Calculated properties

| Formula | Space group | Case | Theory | Calculated widest gap in the density of states around EF [eV] | Calculated gap between the highest occupied and lowest unoccupied levels [eV] | experiment |
|---|---|---|---|---|---|---|
| Ga2Al2SbAs3 | Fmm2 | Mg substituting for Al, 1 in 8 | DFT-PBEsol | 0.501 | 0.000 | - |
| 2H-silver gallium oxide | P6_3/mmc | - | DFT-r2SCAN | 1.121 | 1.121 | AgGaO2 (α, R-3m): band gap = 2.4 eV |